Simulation summary

[r²SCAN+rVV10//rev-vdW-DF2] reaction dmpd* + O* → CH3C(CH2)CHC(CH2)CH2* + OH* on Ru(10-15), dmpd: 2,4-dimethylpentadienyl (remark: the same calculation in rev-vdW-DF2 missed its lab check): activation barrier from the separately adsorbed reactants = 1.80 eV
[RPBE//rev-vdW-DF2] HI* + F* → HF* + I* on Mo(110): activation barrier from the separately adsorbed reactants = 0.06 eV
[rev-vdW-DF2] reaction Rh(acac)* + O* → Rh(CH3C(O)CHC(CH2)O)* + OH* on Rh(111), acac: acetylacetonate (remark: this method missed its lab check; the barrier may be too low, as DFT didn't follow the whole path): activation barrier from the separately adsorbed reactants = 1.00 eV
[r²SCAN+rVV10//rev-vdW-DF2] reaction Ir(C2H4)2(Cp)* + H* → Ir(C2H4)2* + CpH* on Ir(211) (remark: the same calculation in rev-vdW-DF2 missed its lab check; the path may rise further; a lower path, on which other bonds change too, may exist; only an estimate, as no saddle converged): activation barrier from the separately adsorbed reactants = 0.98 eV